When 3R-CuRhO2 (temperature: 300) is calculated with HSE06, the phonon thermal conductivity along c at 300 K from Boltzmann transport calculations with the HSE06 hybrid functional is 101.16 W/(m K). When ZrSn2O6 (P42/mnm, no. 136) (temperature: 300) is calculated with HSE06, the phonon thermal conductivity along c at 300 K from Boltzmann transport calculations with the HSE06 hybrid functional is 30.91 W/(m K). When Na2ZnSn4Ge (Cc) (temperature: 300) is calculated with HSE06, the phonon thermal conductivity along c at 300 K from Boltzmann transport calculations with the HSE06 hybrid functional is 0.85 W/(m K). When chalcopyrite BeSiAs2 (temperature: 300) is calculated with HSE06, the phonon thermal conductivity along c at 300 K from Boltzmann transport calculations with the HSE06 hybrid functional is 140.19 W/(m K). We ran HSE06 on Ag2GeO3 (P212121, no. 19) (temperature: 300) and found that its phonon thermal conductivity along c at 300 K from Boltzmann transport calculations with the HSE06 hybrid functional is 1.22 W/(m K). We ran HSE06 on Si3P2 (C2/m) (temperature: 300) and found that its phonon thermal conductivity along c at 300 K from Boltzmann transport calculations with the HSE06 hybrid functional is 31.01 W/(m K). We ran HSE06 on PdGe2O6 (P42/mnm) (temperature: 300) and found that its phonon thermal conductivity along c at 300 K from Boltzmann transport calculations with the HSE06 hybrid functional is 54.68 W/(m K). When MgGa2N2 (R-3m, no. 166) (temperature: 300) is calculated with HSE06, the phonon thermal conductivity along c at 300 K from Boltzmann transport calculations with the HSE06 hybrid functional is 22.76 W/(m K). When GaBP2 (I-42d, no. 122) (temperature: 300) is calculated with HSE06, the phonon thermal conductivity along c at 300 K from Boltzmann transport calculations with the HSE06 hybrid functional is 69.12 W/(m K). As measured, GaN (P63mc) has a thermal conductivity of 200 W/(m K) (along c). We ran HSE06 on GaN (temperature: 300) and found that its phonon thermal conductivity along c at 300 K from Boltzmann transport calculations with the HSE06 hybrid functional is 231.85 W/(m K) and its HSE06 gain in phonon thermal conductivity at 300 K on removing isotope scattering is 35.6 %. We ran HSE06 on Ca2HgAsP (Cmc21, no. 36) (temperature: 300) and found that its phonon thermal conductivity along c at 300 K from Boltzmann transport calculations with the HSE06 hybrid functional is 0.78 W/(m K). We ran HSE06 on Rb2WO3(TeO3) (P213, no. 198) (temperature: 300) and found that its phonon thermal conductivity along c at 300 K from Boltzmann transport calculations with the HSE06 hybrid functional is 0.67 W/(m K). We ran HSE06 on Rb3ScTe3 (C2/m) (temperature: 300) and found that its phonon thermal conductivity along c at 300 K from Boltzmann transport calculations with the HSE06 hybrid functional is 0.29 W/(m K). We ran HSE06 on wurtzite BeS (temperature: 300) and found that its phonon thermal conductivity along c at 300 K from Boltzmann transport calculations with the HSE06 hybrid functional is 128.78 W/(m K). As measured, Al2O3 (R-3c) has a thermal conductivity of 32.5 W/(m K) (sapphire, single crystal, along c, 298 K). When sapphire (Al2O3) (temperature: 300) is calculated with HSE06, the phonon thermal conductivity along c at 300 K from Boltzmann transport calculations with the HSE06 hybrid functional is 38.58 W/(m K). When KGa5SnP6 (P3m1, no. 156) (temperature: 300) is calculated with HSE06, the phonon thermal conductivity along c at 300 K from Boltzmann transport calculations with the HSE06 hybrid functional is 2.77 W/(m K).